Simulation summary

compound & space group & method & calculated minimum direct band gap [eV] \\
\hline
P₄TeS₄ & P2₁, monoclinic & r²SCAN+D4 & 1.89 \\